Calculated properties

LDA gives fluorite calcium fluoride(311) surface (8.2 Å film) a conduction band minimum below the vacuum level of 1.8 eV.

GGA-PBEsol gives Sr₂CoPtO₆(100) surface in No. 87 (5.2 Å film) a DOS within ~0.2 eV of E_F of 0.567 states/eV per atom, a spin polarisation of the electronic states near the Fermi level of 19.54 % and a highest spin moment of any atom of 1.711 μB.

SevenNet-0 (machine-learned potential) gives Ti₆CrGa₅(001) surface in No. 71 (6.0 Å film) a surface formation energy of 1.4 J/m².

HSEsol predicts that the (001) surface of ZnAs2 in P43212 (4.8 Å film) (remark: doubtful: it includes the strain energy of another functional's geometry) has a surface formation energy of 0.5 J/m².

GGA-PBEsol predicts that BaMg₂Te₂S in No. 44 has a mean atomic volume of 29 Å³ per atom.

r2SCAN+rVV10 predicts that neutral V_Se (next to 2 Mo and 1 Re) in TaMo₂ReSe₈ in No. 25 (24-atom cell) has an avg. 1NN radial relaxation around the defect (+ outward, − inward) of 0.033 angstrom and a largest atomic shift in the host crystal of 0.094 angstrom.

r²SCAN predicts that C_B in YMn₂B₂ in No. 139 (1 in 10) has a DOS within ~0.4 eV of E_F of 0.449 states/eV per atom, a spin polarisation of the electronic states near the Fermi level of -20.74 %, a total spin magnetic moment of the cell of 20.3 μB and a highest spin moment of any atom of 2.205 μB.

PBEsol+DMFT gives Ti2WAl in Fm-3m a maximum long-time d-shell magnetic moment in the paramagnetic phase of 0.097 μB, a maximum instantaneous local moment of a d shell of 1.611 μB and a quasiparticle mass enhancement of 1.119.

r2SCAN+D3(BJ) predicts that I_Se (site 1 of 4) in TiSn₂S₂Se₄ in No. 8 (1 in 12) has an a of 14.00 angstrom, a unit-cell parameter b of 3.696 angstrom, a cell length c of 9.050 angstrom, a mean dopant–neighbour distance over the 3 closest atoms of 3.037 angstrom and a ΔV/V (per-atom volumes) of 3.017 %.

r2SCAN+rVV10 predicts that TaW3 in Immm (remark: doubtful: it includes the strain energy of another functional's geometry) has a formation energy of -0.1 eV per atom.

optPBE-vdW predicts that B_C in Si₄CGe₃ in No. 156 (1 in 4) (remark: doubtful: it includes the strain energy of another functional's geometry) has a substitution energy E_sub of -1.2 eV.

HSE predicts that neutral V_Ca in Cs₂CaSe₂ in No. 15 (30-atom cell, from the pure elements) (remark: doubtful: it includes the strain energy of another functional's geometry) has an energy of formation of 6.3 eV.